Relaxed structures from a DFT study of the aqueous oxidation of the Ge-H bond of Ge(GeH3)F2-H (a cluster model of germanium) by peracetic acid; 3 further explicit waters

They can include metastable forms and fragments. Learned potentials proposed many of the starting structures.

An intermediate (2 C, 2 F, 2 Ge, 14 H and 6 O atoms, singlet), relaxed in B3LYP-D4 in a continuum of water:
26
pbc="F F F"
F -2.159 -1.209 -3.625
Ge -0.858 -0.76 -2.339
F -2.165 0.088 -1.384
Ge -0.454 -3.041 -1.571
H -0.126 0.215 -3.274
O 0.498 0.033 -0.943
O 0.269 -0.541 0.352
C 1.407 -0.833 1.015
C 1.091 -1.382 2.375
O 2.517 -0.642 0.563
O -2.172 2.692 -0.594
O 0.384 2.465 -0.349
O 1.176 2.525 2.129
H -0.698 -4 -2.749
H -1.445 -3.352 -0.437
H 0.99 -3.18 -1.063
H -2.661 2.79 0.238
H 1.778 -2.212 2.593
H 1.272 -0.582 3.112
H 0.048 -1.712 2.454
H -2.309 1.758 -0.868
H -0.618 2.657 -0.377
H 0.466 1.458 -0.647
H 0.688 2.504 0.62
H 2.144 2.564 2.183
H 0.936 1.701 2.585
